DFT results

- amorphous indium zinc oxide with an atomic In:Zn ratio of 2:1, O atom (bonded to 3 In and 1 Zn; 2.68 Å from the defect) (the higher in shift of 2 such) at an O vacancy holding two H (charge 0; as two H on metals; the missing O was bonded to 4 In; nearest metals In at 1.9 Å, In at 2.1 Å, In at 2.4 Å, In at 2.6 Å and In at 3.4 Å): DFT (r2SCAN) (remark: not checked against measurements; a learned potential made the glass; with the core hole its sign may differ) initial-state contribution to the O 1s binding energy shift from the average over O atoms in the defect-free film -0.18 eV, O 1s BE shift (initial state only, same atom, defective minus pristine) -0.03 eV
- hydroxylated anatase TiO₂(001) surface (4.7 terminal OH/nm²), Cl atom (in ClHOTi; bonded to Ti) of the adsorbed product of the step (O)2TiCl2* + H2O → (O)2TiCl(OH)* + HCl (earlier: TiCl4 binds at O-H and loses Cl as HCl, then the grafted group loses Cl as HCl to another O-H), adsorbate coverage of 0.78 per nm²: HSE06 ΔSCF on r2SCAN+rVV10 geometries (remark: not checked against measurements; the real surface's full reconstruction is left out; the product may have lower forms) Cl 2p3/2 XPS chemical shift referenced to the Cl atom bonded to Ti in the free TiCl₄ molecule -1.77 eV
- wurtzite-phase Al₀.₆₇Sc₀.₃₃N (0001) layer between two grounded Ti-terminated TiN (111) contacts, 8 cation planes thick, ordered alloy with zigzag chains of the rarer cation, rock-salt TiN strained to fit the film, abrupt single-domain model, polarized from bottom to top, with one N vacancy in the layer of cation plane 3 from the bottom, one per 55 Å², neutral cell, planes counted from the interface that the polarization points away from: r2SCAN+rVV10 (remark: not checked against measurements; the electrode is strained by up to 5.6%) polar cation–anion off-centring along the film normal in cation layer 1 0.58 Å, polar cation–anion off-centring along the film normal in cation layer 2 0.45 Å, polar cation–anion off-centring along the film normal in cation layer 3 0.51 Å, polar cation–anion off-centring along the film normal in cation layer 4 0.56 Å, polar cation–anion off-centring along the film normal in cation layer 5 0.56 Å, polar cation–anion off-centring along the film normal in cation layer 6 0.56 Å
- C (Fd-3m), Al on C's site next to B on C's site, charge -1, spin 1/2, about C3v symmetry: hybrid DFT (HSE06) total spin-up minus spin-down population of the Al atoms 0.17 electrons, total spin-up minus spin-down population of the B atoms 0.46 electrons, total spin-up minus spin-down population of the C atoms 0.37 electrons
- a Ge dangling bond (backed by two Ge and one Si) near the interface of SiO2 on relaxed Si0.25Ge0.75(001), 0.5 Å into the Si0.25Ge0.75 from interface 2, total charge 0, reaction: Ge• + HCl → Ge-Cl + H: LC-ωPBE (remark: one path at one site in one model; the released atom ends up bonded, not free; an end point may not be fully relaxed; the path dips below its start; the reactants have a lower arrangement; not checked against measurements) ΔE_rxn -0.91 eV
- SiO₂ on a 4H-SiC(112̄0) substrate, Si vacancy with added 2 H (charge -1; spin moment 1 μB; 2.1 Å into the 4H-SiC from the interface; nearest its centre are H at 0.9 Å, H at 0.9 Å and C at 1.8 Å) in a stack: PBEsol on HSE06 geometries (remark: atoms' shifts narrowly missed their lab check; one small model of the interface) defect-induced C 1s core-level binding-energy shift without final-state effects, for an individual atom 1.8 Å from the defect centre -0.84 eV, defect-induced C 1s core-level binding-energy shift without final-state effects, for an individual atom 1.9 Å from the defect centre -0.89 eV, defect-induced C 1s core-level binding-energy shift without final-state effects, for an individual atom 2.1 Å from the defect centre -1.40 eV, defect-induced C 1s core-level binding-energy shift without final-state effects, for an individual atom 2.3 Å from the defect centre -0.47 eV, defect-induced Si 2p core-level binding-energy shift without final-state effects, for an individual atom 2.7 Å from the defect centre -0.58 eV, mean defect-induced chemical shift of the silicon 2p binding energy (initial state, 2 atoms at 2.9 Å from the defect centre) -0.49 eV
- hydroxylated monoclinic HfO2(001), with 7.6 bridging OH per nm², ordered monolayer of the silanetriol C18H40O3Si (O-H* + R-Si(OH)3 → O-Si(OH)2R* + H2O, R = octadecyl), 3.79 molecules per nm², 1 per cell: BEEF-vdW on rev-vdW-DF2 geometries (remark: not checked against measurements; the silanes aren't cross-linked) per-molecule reaction energy ΔEr (from the uncoated surface and gaseous reactant, ΔEr < 0 favorable) -1.69 eV
- clean TiN(100) slab, band of the Mo-O stretch of O bonded to Mo and Ti (mixed with the Ti-O stretch of O bonded to Mo and Ti; the lower in wavenumber of 2 such; one mode per cell) at the reacting site after the step MoO2Cl2 → MoO2Cl* + Cl*, cell area 1.2 nm²: r2SCAN+rVV10 (remark: the product may have lower forms) bond length averaged over the stretching bonds 1.870 Å, bond-parallel Cartesian force constant k∥ between the two bonded atoms 18.6 eV/Å², share of the assigned vibration in the band 76 %
- Cl-substituted InAs (F-43m, 3.12% Cl occupancy on the As site, 5.6×10²⁰ cm⁻³), periodic array of neutral dopants, at the undoped r2SCAN+rVV10 lattice, site symmetry mm2, no spin-orbit coupling: LAK on r2SCAN geometries (remark: not checked against measurements; the host is distorted throughout the cell) computed average position of the impurity-derived gap band with respect to the valence band top 0.07 eV, computed lowest energy of the dopant-induced band in the gap, referenced to the top of the valence band -0.01 eV, computed top of the impurity band in the band gap, measured from the valence band maximum 0.12 eV, in-gap impurity band filling 100 %, in-gap IB weight on Cl 7 %, weight of the in-gap impurity band on the neighbors of Cl 29 %
- an N vacancy near the interface of SiO2 on Si3N4 (model 2), 6.3 Å into the amorphous Si3N4 from interface 2, at a site bonded to 3 Si: TASK (remark: one site in one model; a metastable level in HSE06; the glass itself may hold the carrier; the defect moves or rebonds away from this site; not converged with the cell's size; the same calculation in HSE06 missed its lab check) ε(-2/-3) − E_VBM, a-Si₃N₄ 3.81 eV
- hexagonal titanium silicocarbide (P6₃/mmc), Ta substituting for Si (TaSi): optB86b-vdW on r2SCAN geometries (remark: not checked against measurements) heat of solution of tantalum (references: bulk Ta and bulk Si) 1.91 eV
- cubic SrTiO3 (Pm-3m) with Cl on 4.17% of the O sites (2.1×10²¹ cm⁻³), periodic array of neutral dopants, at the undoped r2SCAN lattice, no spin-orbit coupling: LAK on r2SCAN geometries (remark: the same calculation in HSE06 missed its lab check; forms that distort the whole host were lower; the Fermi level is uncertain) EF − EV 2.811 eV
- the aqueous equilibrium [Pb(C3H3O4)(H2O)3]⁺ ⇌ [Pb(C3H2O4)(H2O)3] + H⁺, ligand, in any protonation state: malonate: PBE0-D3(BJ)/SMD//B3LYP-D4 with no outer waters and a literature proton hydration energy (remark: the same calculation in ωB97M-V/SMD missed its lab check; the method's mean absolute error on like measurements is 4.1 log units) acid dissociation constant (pKa) at 25 °C 4.5
- a free-standing (001) film of 6 cation layers cut from polar orthorhombic (Pca21) Hf0.5Zr0.5O2, polar axis c, Hf and Zr in alternate planes, 1×2 cell, with 2 × (OH⁻ added on the positive face and H⁺ added on the negative face), doped with 1 Ta for Hf and 1 N for O per 53 Å² cell, dopants in the outermost cation layer at the polarization's positive face: r2SCAN on r2SCAN+rVV10 geometries (remark: not checked against measurements; includes a lasting rearrangement of the host) Ta incorporation energy (source: monoclinic TaON, sink: monoclinic HfO₂) -0.968 eV per Ta
- F on O's site in amorphous Ga-Zn oxide (Ga:Zn = 1:1), at an O site originally bonded to Ga at 1.92 Å, Ga at 1.96 Å, Zn at 2.00 Å, Zn at 2.21 Å, Fermi level at the conduction band minimum, against ½F2 and ½O2: HSE06 (relaxed in HSE06) (remark: a learned potential made the glass; not checked against measurements; one site in one model) formation energy in charge state -1 0.37 eV
- a-In–Ga–Zn–O with cation ratio In:Ga:Zn = 2:1:1, O atom (bonded to 3 In and 1 Ga; 3.16 Å from the defect) at an O vacancy holding two H (charge 0; as two H on metals; the missing O was bonded to 3 In; nearest metals In at 1.9 Å, In at 2.1 Å, In at 2.3 Å, In at 3.1 Å and Ga at 3.4 Å): HSE06 on r2SCAN geometries (remark: such values missed their lab check; a learned potential made the glass) ¹⁷O quadrupolar coupling constant C_Q -2.39 MHz